Simulation summary

crystal  space group  case  functional  remark  result
La in place of Mo in the Mo(110)/Al2O3 (amorphous)/Mo(110) heterostructure with a surplus of 6.2 O per nm²  -  topmost electrode plane facing the oxide at interface 1, 6 Mo + 3 O ligands, Ns = 8.9×10¹³ cm⁻²  LAK  one site in one model  Bader charge of the La atom 1.55 e
β-silicon nitride  P6_3/m, No. 176  La_Si center  r2SCAN  this charge state isn't settled  QTAIM charge of the La atom with the defect in the +2 charge state 1.98 e; QTAIM charge of the La atom with the defect in the +1 charge state 1.96 e; QTAIM charge of the La atom with the defect in the -2 charge state 1.57 e